Compound, Space group, Functional, Result
WCr4Pt, F-43m, r²SCAN, average Bader volume of W 16.1 Å³; average Bader volume of Cr 10.3 Å³; average Bader volume of Pt 18.9 Å³
Ba₂MoO₃F₄, Cc, r²SCAN, average Bader volume of Ba 23.3 Å³; average Bader volume of Mo 8.6 Å³; average Bader volume of O 14.2 Å³; average Bader volume of F 14.7 Å³
HfCo₄Rh, F-43m, r²SCAN, average Bader volume of Hf 12.4 Å³; average Bader volume of Co 11.7 Å³; average Bader volume of Rh 17.3 Å³
Sr₃Zn₂Al₄, C2/m, r²SCAN, average Bader volume of Sr 20.6 Å³; average Bader volume of Zn 28.1 Å³; average Bader volume of Al 28.5 Å³